Within r2SCAN ΔSCF, an O atom (neighbours Ga at 1.94 Å (which has 4 O), Zn at 1.97 Å (4 O), Zn at 2.06 Å (4 O), Zn at 2.13 Å (4 O); 2.93 Å from the defect) at an O vacancy holding one H (charge +1; as H on metal; the missing O was bonded to 1 Ga and 2 Zn; nearest metals Ga at 1.8 Å, Zn at 2.1 Å, Zn at 2.8 Å, Zn at 3.2 Å and Zn at 3.3 Å) in amorphous In-Ga-Zn-O (In:Ga:Zn = 1:1:4) (remark: not checked against measurements; a learned potential made the glass; without the cell's charged background, about 0.2 eV higher per unit of positive charge) is found to have an O 1s XPS binding energy shift vs. the mean over O atoms in the defect-free film of 0.37 eV.

An O atom (of a hydroxyl; neighbours Ga at 1.88 Å (which has 4 O), In at 2.17 Å (5 O); H at 0.983 Å; 0.98 Å from the defect) at an O vacancy holding two H (charge +2; as one H on metal and a hydroxyl; the missing O was bonded to 1 In and 2 Ga; nearest metals Ga at 1.9 Å, In at 1.9 Å, Ga at 3.1 Å, Ga at 3.2 Å and Ga at 3.6 Å) in amorphous In-Ga-Zn-O (In:Ga:Zn = 2:3:1) was studied in HSE06 ΔSCF on r2SCAN geometries (remark: a learned potential made the glass; includes a lasting rearrangement of the glass; without the cell's charged background, about 0.2 eV higher per unit of positive charge), where its O 1s XPS binding energy shift vs. the mean over O atoms in the defect-free film equals 1.50 eV.

Within r2SCAN ΔSCF on HSE06 geometries, an O atom (bonded to 3 Al at 1.73 to 2.15 Å; 4.5 Å from the defect's centre; 3.4 Å into the amorphous Al2O3 from the interface) at an O vacancy (charge 0; 2.6 Å into the amorphous Al2O3 from the interface) in a stack of a-Al2O3/β-Ga2O3(-201) (remark: atoms' shifts narrowly missed their lab check; one small model of the interface; the glass has partly ordered) is found to have a ΔBE (O 1s, same atom, with defect minus without) of -0.05 eV.

Within PBEsol ΔSCF on HSE06 geometries, an O atom (bonded to 2 Al at 1.74 to 1.79 Å with an angle of 116°; 3.2 Å from the defect's centre; 3.1 Å into the amorphous Al2O3 from the interface at the Si face (0001) of 4H-SiC) at an O vacancy (charge 0; 2.9 Å into the amorphous Al2O3 from the interface at the Si face (0001) of 4H-SiC) in a stack of Al2O3 layer on the 4H-SiC(0001) surface (remark: atoms' shifts narrowly missed their lab check; one small model of the interface) is found to have a ΔBE (O 1s, same atom, with defect minus without) of -0.04 eV, an initial-state component of the O 1s CLS vs. the same atom in the defect-free cell of 0.10 eV and an O 1s ΔBE, final-state part (with defect minus without, same atom) of -0.14 eV.

An O atom (bonded to 2 Si at 1.65 to 1.67 Å with an angle of 170°; 1.4 Å from the defect's centre; 2.5 Å into the amorphous Si4O5N2 from the interface) at an O vacancy with added F (charge 0; spin moment 1 μB; 2.1 Å into the amorphous Si4O5N2 from the interface) in a stack of Si4O5N2 layer on the (001) surface of silicon was studied in r2SCAN ΔSCF on HSE06 geometries (remark: atoms' shifts narrowly missed their lab check; one small model of the interface; the mean of any spin-split line), where its ΔBE (O 1s, same atom, with defect minus without) equals 0.16 eV.

An O atom (neighbours Zn at 2.04 Å (which has 3 O), In at 2.10 Å (6 O), In at 2.15 Å (5 O); 2.36 Å from the defect) at an O vacancy with one H 2.2 Å away (charge -1; as H on metal; the missing O was bonded to 2 In and 1 Zn; the metals nearest to the vacant site are Zn at 1.7 Å, In at 1.7 Å, In at 1.9 Å, Zn at 3.1 Å and Zn at 3.5 Å) in amorphous In-Zn mixed oxide with a molar In-to-Zn ratio of 1:1 was studied in HSE06 ΔSCF on r2SCAN geometries (remark: not checked against measurements; a learned potential made the glass; it may ionize in a larger cell; metals trap two of the electrons, and in HSE06 such forms are almost never as stable as charge +1; without the cell's charged background, about 0.2 eV higher per unit of positive charge), where its O 1s XPS binding energy shift vs. the mean over O atoms in the defect-free film equals -0.57 eV.

An O atom (of a hydroxyl; neighbours In at 2.10 Å (which has 5 O), Zn at 2.24 Å (4 O), In at 2.28 Å (6 O); H at 0.975 Å; 0.97 Å from the defect) at interstitial H (charge -1; as a hydroxyl; nearest metals Ga at 2.5 Å, In at 2.6 Å, In at 2.7 Å, Zn at 2.8 Å and In at 2.8 Å) in amorphous In-Ga-Zn oxide (In:Ga:Zn = 3:1:1) was studied in LAK ΔSCF on r2SCAN geometries (remark: a learned potential made the glass; it may ionize in a larger cell; metals trap two of the electrons, and in HSE06 such forms are almost never as stable as charge +1; without the cell's charged background, about 0.2 eV higher per unit of positive charge), where its O 1s XPS binding energy shift vs. the mean over O atoms in the defect-free film equals 1.02 eV.

An O atom (neighbours Zn at 1.90 Å (which has 4 O), Zn at 1.94 Å (4 O), Zn at 1.95 Å (4 O), Zn at 1.99 Å (4 O)) in amorphous Ga-Zn oxide (Ga:Zn = 1:5) (defect-free, quenched sample 7) was studied in HSE06 ΔSCF on r2SCAN geometries (remark: not checked against measurements; a learned potential made the glass), where its O 1s XPS binding energy shift vs. the mean over O atoms in the defect-free film equals -0.44 eV.

Within LAK ΔSCF on r2SCAN geometries, an O atom (neighbours In at 2.14 Å (which has 6 O), In at 2.16 Å (5 O), In at 2.17 Å (6 O), In at 2.27 Å (5 O); 2.53 Å from the defect) at an O vacancy holding two H (charge 0; as two H on metals; the missing O was bonded to 1 In and 2 Ga; nearest metals Ga at 2.0 Å, Ga at 2.1 Å, In at 2.4 Å, In at 2.9 Å and Ga at 3.6 Å) in amorphous In-Ga oxide (In:Ga = 2:1) (remark: not checked against measurements; a learned potential made the glass) is found to have an O 1s XPS binding energy shift vs. the mean over O atoms in the defect-free film of -0.03 eV.

An O atom (of a hydroxyl; neighbours In at 2.25 Å (which has 5 O), In at 2.27 Å (5 O), In at 2.51 Å (7 O); H at 0.979 Å; 0.98 Å from the defect) at interstitial H (charge +1; as a hydroxyl; nearest metals Zn at 2.5 Å, In at 2.5 Å, In at 2.8 Å, In at 2.9 Å and Ga at 2.9 Å) in amorphous In-Ga-Zn-O (In:Ga:Zn = 3:1:2) was studied in HSE06 ΔSCF on r2SCAN geometries (remark: a learned potential made the glass; without the cell's charged background, about 0.2 eV higher per unit of positive charge), where its O 1s XPS binding energy shift vs. the mean over O atoms in the defect-free film equals 1.50 eV.

Within LAK ΔSCF on r2SCAN geometries, an O atom (bonded to 3 Hf at 2.01 to 2.12 Å; 2.9 Å from the defect's centre; 3.4 Å into the monoclinic HfO2(001) from the electrode's outer plane) at N on O's site (1.7 Å into the monoclinic HfO2(001) from the electrode's outer plane) in a stack of monoclinic HfO2(001) slab confined between the (001) faces of two Ti3AlC electrodes (remark: atoms' shifts narrowly missed their lab check; one small model of the interface; atoms move off their sites; the stack's own moments are left out) is found to have a ΔBE (O 1s, same atom, with defect minus without) of -0.14 eV.

An O atom (in C3H8AlO2; bonded to C and Al; accepting 2 H bonds from O) of the adsorbed product of the step O-AlMe(OiPr)* + H2O → O-Al(OH)(OiPr)* + CH4 (earlier: AlMe2(OiPr) monomer binds at O-H and loses Me as CH4) on hydroxylated hexagonal La2O3(0001) (10.0 OH/nm²) (adsorbate coverage of 0.83 per nm²) was studied in PBEsol ΔSCF on r2SCAN+rVV10 geometries (remark: its lab check passed, but had no case like this; one of several forms of this termination; the surface is metastable, as it has a lower form; the substrate's O line converged slowly; the product may have lower forms; a little less sure, as it converged slowly), where its O 1s CLS relative to the substrate component equals 2.91 eV.

The yttrium–tin complex (YHf–SnHf) in monoclinic HfO2 (charge -1, atom: O with 1 Sn at 1.99 Å, 1 Hf at 2.08 Å and 1 Y at 2.19 Å, 2.0 Å from the defect) was studied in HSE06 ΔSCF on r2SCAN geometries (remark: such values missed their lab check), where its oxygen 1s core-electron binding energy minus its value at the same site in the defect-free lattice equals -0.39 eV and its O 1s core-level shift with respect to the site-averaged pristine bulk value equals -0.65 eV.

A hydroxyl's O at interstitial H (charge -1; with two electrons trapped on metals) in am-Ga2O3 was studied in HSE06 ΔSCF on r2SCAN geometries (remark: a learned potential made the glass; without the cell's charged background, about 0.2 eV higher per unit of positive charge; some sites may ionize in a larger cell; most sites include a lasting rearrangement of the glass), where its mean O 1s binding energy of 34 sites minus that of all O atoms in the defect-free film equals 0.71 eV, its minimum ΔEB(O 1s) over 34 sites, referenced to the mean for O in the defect-free film equals -0.19 eV, its O 1s core-level shift (CLS) from the mean O 1s BE of the defect-free film, maximum across 34 sites equals 1.95 eV, its average O 1s chemical shift for oxygen bonded to 2 Ga (29 sites, relative to the mean oxygen binding energy in the defect-free film) equals 0.77 eV and its average O 1s chemical shift for oxygen bonded to 3 Ga (3 sites, relative to the mean oxygen binding energy in the defect-free film) equals 0.51 eV.

Within r2SCAN ΔSCF, an O atom (neighbours Ga at 1.85 Å (which has 4 O), Zn at 1.87 Å (3 O), Zn at 1.96 Å (4 O); 2.86 Å from the defect) at an O vacancy holding one H (charge +1; as H on metal; the missing O was bonded to 2 Ga and 1 Zn; nearest metals Ga at 2.1 Å, Zn at 2.4 Å, Ga at 2.5 Å, Ga at 2.6 Å and Zn at 3.2 Å) in amorphous Ga-Zn mixed oxide with a molar Ga-to-Zn ratio of 2:1 (remark: not checked against measurements; a learned potential made the glass; without the cell's charged background, about 0.2 eV higher per unit of positive charge) is found to have an O 1s XPS binding energy shift vs. the mean over O atoms in the defect-free film of 0.05 eV.

An O atom (bonded to 3 Hf at 2.14 to 2.24 Å and 1 In at 2.29 Å; 0.5 Å into the amorphous HfO2 from the interface) in a stack of all-amorphous HfO2-on-In3GaZn2O8 stack was studied in HSE06 ΔSCF (remark: atoms' shifts narrowly missed their lab check; one small model of the interface), where its core-level shift (CLS) of O 1s from its mean binding energy at interior sites of the amorphous HfO2 equals 0.57 eV.